Simulation summary

1. 2H-LiNbS2 (P63/mmc), neutral Li-on-Nb antisite, 32-atom cell: DFT (PBE) average outward displacement of the defect's nearest neighbors 0.016 Å, maximum displacement of a host atom from its unrelaxed position 0.078 Å
2. Mo2W2Nb (I4mm): DFT (r2SCAN) D(E) averaged from about 0.4 eV below to about 0.4 eV above EF 0.407 states/eV per atom
3. Mg4SnSiO8 (F-43m): MACE-MPA-0 (machine-learned potential) modulus of rigidity (Hill average) 80.67 GPa, polycrystalline Young's modulus (Hill) 206.8 GPa, highest zone-center phonon frequency of the computed cell 755.0 cm-1, mixing energy relative to Mg2SnO4 and Mg2SiO4 in the Fd-3m structure 21.63 meV atom⁻¹, Voigt-Reuss-Hill Poisson ratio ν_VRH 0.282, vL (polycrystal) 8.062 km s⁻¹
4. Ga3SbS4 (I4/mmm), neutral antisite sulfur on the gallium sublattice (S_Ga) (site 1 of 2), 32-atom cell: DFT (PBE) average outward displacement of the defect's nearest neighbors 0.159 Å, maximum displacement of a host atom from its unrelaxed position 0.316 Å
5. W3NbTa2 (Pm): revPBE (remark: doubtful: it includes the strain energy of another functional's geometry) mixing energy relative to NbW and TaW in the Amm2 structure -10.76 meV atom⁻¹
6. Pb3SSeTe (11-20) surface (P3m1), 4.3 Å film: HSE06@PBE conduction band minimum below the vacuum level 3.09 eV
7. InPd5P (P4/mmm): DFT (PBEsol) D(E) averaged from about 0.4 eV below to about 0.4 eV above EF 0.200 states/eV per atom
8. TaAs (I41md), (100) surface, 3.4 Å film: DFT (PBE) (remark: doubtful: it includes the strain energy of another functional's geometry) specific surface energy 1.63 J/m2
9. Sn3Sr2BaO9 (P-3m1): PBE+D3(BJ) formation energy from the elements -2.26 eV per atom
10. SnLiNa2 (P63/mmc): DFT (PBE) C33 30.06 GPa, C44 9.39 GPa
11. ordered CsAuBr1.5Cl1.5 (110) surface (Fmm2), 4.0 Å film: HSE06@PBE (remark: doubtful: the k-mesh, or the interpolation on it, may be too coarse) conduction band minimum below the vacuum level 4.62 eV
12. NbTi2Hf2N5 (R3m): DFT (PBEsol) formation energy from the elements -1.74 eV per atom